At the HSE level, an O vacancy near the interface of SiO2 on Si3N4 (model 2) (a-SiO₂ side, 3.2 Å from interface 1, site with 2 Si nearest neighbors) (remark: one site in one model; one charge is only metastable; this method missed its lab check; includes rebonding) shows a vertical transition level relative to the a-Si₃N₄ valence band maximum, q = +1 → 0 of 1.76 eV, an E_relax after vertical transition (+1 → 0) of 2.43 eV and a ΔQ between the relaxed geometries of charge states +1 and 0 of 4.1 amu^½ Å.